compound  symmetry  system  theory  result  measured
CrAgO₂  No. 12  -1.5% biaxial strain in the (010) plane  PBEsol  calculated VBM–CBM gap 0.85 eV  unstrained CrAgO2 (R-3m): band gap 1.68 eV
PbZr₂O₃  No. 187  at 9 GPa  PBEsol  atomic volume 13.2 Å^3/atom  -
La₂PN  No. 123  -  PBE  ρ 5.694 g/cm3; mean nearest-neighbour distance 2.862 Å; cell parameter a 4.047 Å; unit-cell edge length c 5.746 Å; ⟨d⟩ from the P site to its 6 NNs 2.866 Å  -
wurtzite ZnSe  No. 186  -  revPBE+D3(BJ)  calculated smallest valence-to-conduction band gap at the same k-point 1.463 eV  band gap 2.8 eV (wurtzite)